Calculated properties

[DFT (r2SCAN)] Mn₃Ge [Pm3̄m], applied [001]–[110] shear of +4.5% (remark: doubtful): energy difference ΔE with respect to the unstrained lattice = 9.420 meV per atom, shear stress = 4.736 GPa
[MACE-MPA-0 (machine-learned potential)] NiCu₂Sn₄ [R3̄m], (0001) biaxial strain, ε = -3%: energy difference ΔE with respect to the unstrained lattice = 12.33 meV per atom, mean in-plane stress (negative in compression) = -3.172 GPa
[hybrid DFT (HSE06)] Ca₈Co [Fm3̄m], uniaxial [110] strain of +1.5%: energy difference ΔE with respect to the unstrained lattice = 0.837 meV per atom, applied uniaxial stress (σ > 0 for tension) = 0.419 GPa
[DFT-PBEsol] Zn₇S₅SeTe [R3m], uniaxial [0001] strain of +0.5%: energy difference ΔE with respect to the unstrained lattice = 0.153 meV per atom, applied uniaxial stress (σ > 0 for tension) = 0.568 GPa
[DFT-PBEsol] In₅Ga₂PSb₆ [R3m], (0001) biaxial strain, ε = -2%: energy difference ΔE with respect to the unstrained lattice = 8.027 meV per atom, mean in-plane stress (negative in compression) = -2.068 GPa
[PET-MAD-S 1.6 (machine-learned potential)] MgSc₂Ge₂ [P4/mbm], applied [001]–[110] shear of +0.75%: energy difference ΔE with respect to the unstrained lattice = 0.240 meV per atom, shear stress = 0.526 GPa
[PET-OMat-S (machine-learned potential)] InGa₅AsSb₅ [P3m1], uniaxial [0001] strain of +2.4%: energy difference ΔE with respect to the unstrained lattice = 4.524 meV per atom, applied uniaxial stress (σ > 0 for tension) = 1.962 GPa
[PET-MAD-S 1.6 (machine-learned potential)] AgInSe₂ [R3̄m], applied [0001]–[112̄0] shear of +2.4%: energy difference ΔE with respect to the unstrained lattice = 0.662 meV per atom, shear stress = 0.407 GPa
[r2SCAN+D3(BJ)] C₇H₅NS₅ [P1̄], uniaxial [100] strain of -0.5%: energy difference ΔE with respect to the unstrained lattice = 0.048 meV per atom, applied uniaxial stress (σ > 0 for tension) = -0.264 GPa
[MACE-MPA-0 (machine-learned potential)] ordered Al₀.₈In₀.₂P₀.₄Sb₀.₆ [Imm2], +1.5% axial strain along [001] at fixed cross-section: energy difference ΔE with respect to the unstrained lattice = 1.550 meV per atom, applied uniaxial stress (σ > 0 for tension) = 1.227 GPa
[DFT (r2SCAN)] orthorhombic WO₃ [Pbcn], (001) biaxial strain, ε = -2%: energy difference ΔE with respect to the unstrained lattice = 2.018 meV per atom, mean in-plane stress (negative in compression) = -1.231 GPa
[MACE-MPA-0 (machine-learned potential)] MnCo₄Pt [P2/m], uniaxial [100] strain of +3%: energy difference ΔE with respect to the unstrained lattice = 9.338 meV per atom, applied uniaxial stress (σ > 0 for tension) = 7.901 GPa
[DFT (r2SCAN)] AlAu₃O₆ [C2/m], uniaxial [010] strain of +1%: energy difference ΔE with respect to the unstrained lattice = 0.849 meV per atom, applied uniaxial stress (σ > 0 for tension) = 2.314 GPa
[DFT-PBEsol] MnCo₄Te₆ [R3̄], (0001) biaxial strain, ε = -3% (remark: not the ground state; doubtful): energy difference ΔE with respect to the unstrained lattice = 15.60 meV per atom
[DFT (LDA)] SrAg₄Zn [P6̄m2], (0001) biaxial strain, ε = +2%: energy difference ΔE with respect to the unstrained lattice = 5.731 meV per atom, mean in-plane stress (negative in compression) = 2.308 GPa
[PET-MAD-S 1.6 (machine-learned potential)] Ta5Ga3 [I4/mcm], -0.8% biaxial strain in the (110) plane: energy difference ΔE with respect to the unstrained lattice = 2.142 meV per atom, mean in-plane stress (negative in compression) = -2.618 GPa